First-principles data

Sr2WTiO6 [C2/m, monoclinic], -1.6% axial strain in the [100] direction by SevenNet-l3i5 (machine-learned potential) => volume 12.9 Å³ per atom
Sr2Rh3Pt [R-3m, rhombohedral], under 2.5 GPa by CHGNet 0.3.0 (machine-learned potential) => volume 19.4 Å³ per atom